DFT results

* Ba2Cu2ZnO2Te2 (space group Cmce): the study of doping limits (r2SCAN, against HSE06's band edges) p-type Fermi-level pinning energy above the valence-band maximum -0.49 eV
* CaAlSiN3 (space group Cc): an estimate of Ce³⁺'s light (r2SCAN+U ΔSCF and a learned potential's force constants, scaled to measurement) estimated photon energy of 5d → 4f emission from trivalent cerium 2.31 eV
* In16SbTe7S16 (space group Cmm2): HSEsol formation energy -0.5 eV per atom
* Lu2Hf3 (space group Cmme): r2SCAN (remark: the magnetic order is undecided) magnetization M 0.1 Bohr magnetons per atom
* MgNb2O4 (space group Pbcn): r2SCAN volume per atom 11 Å³/atom
* Ti8C2N (space group C2/m): r2SCAN volumetric mass density 4.58 g/cm^3, energy relative to the most stable decomposition products 93 meV/atom, cohesive energy (E_coh) 5.93 eV per atom, DOS at EF 0.65 per eV per atom
* Pd2GaO6 (space group P4_2/mnm): r2SCAN volumetric mass density 6.72 g/cm^3, energy relative to the most stable decomposition products 78 meV/atom, cohesive energy (E_coh) 3.92 eV per atom, DOS at EF 0.30 per eV per atom
* Li9Ba2Cu19 (space group P-3m1): r2SCAN+rVV10 (remark: the magnetic order is undecided) maximum local magnetic moment 0.15 Bohr magnetons, magnetisation μ0M 0.01 T, magnitude of the spin polarisation of the Fermi-level density of states 0.00 %
* ZnN4H8Cl2 (space group C2/m): r2SCAN+rVV10 modulus of rigidity 17 GPa, E 44 GPa
* SnSO4 (space group Pnma): r2SCAN+rVV10 EST(h⁺) 0.78 eV, separation between the STH level and the top of the valence band 2.46 eV
* CrN2(10-11) slab (space group P6_3/mmc), without spin polarization: r2SCAN (remark: may be polar) E_surf 2.8 J/m²
* Nd3CuO6(110) slab (space group P2/m): r2SCAN E_surf 0.9 J/m²